First-principles data

| formula | space group | method | me* [mₑ] |
|---|---|---|---|
| Na4(BrO3)(ClO3)3 | R3 | DFT-r2SCAN | 20.00 |